When In2AlSb3 (P3m1) (-1% uniaxial strain along [11-20]) is calculated with PBE, the strain energy Es is 0.465 meV per atom and the axial stress under uniaxial loading (tensile positive) is -0.508 GPa.